Calculated properties

Formula	Symmetry	System	Method	Remark	Migration energy Em along [010] excluding zero-point energy [eV]	ZPE-corrected migration barrier in the [010] direction (ZPE from r2SCAN) [eV]
TiSi	Pnma	P migration by the interstitial mechanism	PBEsol on rescaled r2SCAN geometries	not checked against measurements	1.54	1.54